Calculated properties

crystal & symmetry & functional & mean interband ε2 from 800 to 2500 nm \\
\hline
AgSiYb & P-62m & DFT (r2SCAN) & 20 \\
NbIr & Pmma & DFT (r2SCAN) & 52 \\
Tb2Pd2Sn & P4/mbm & DFT (r2SCAN) & 35 \\
CuInMgTi & P4mm & DFT (r2SCAN) & 31 \\
CoMn3V4 & Pmmm & DFT (r2SCAN) & 38 \\
Sr2Sc2Sb2S & I4/mmm & r2SCAN+rVV10 & 7.4 \\
AlAu4Cu2 & I4/mmm & DFT (r2SCAN) & 42 \\
Ga3HfSc & Cmcm & DFT (r2SCAN) & 25 \\
Ba2CuGe4Zn3 & P-4m2 & DFT (r2SCAN) & 27 \\
SeSiTh & I4/mmm & DFT (r2SCAN) & 4.9 \\
La2InSn2 & P4/mbm & DFT (r2SCAN) & 31 \\
In4Mg2Nb & I4/mmm & DFT (r2SCAN) & 24 \\
As2CuZr & P4/nmm & DFT (r2SCAN) & 27 \\
LaPdPtY & Amm2 & DFT (r2SCAN) & 27 \\
La2Ni2Ge2C & C2/m & DFT (r2SCAN) & 29 \\
ThMgGe2 & I4/mmm & DFT (r2SCAN) & 29 \\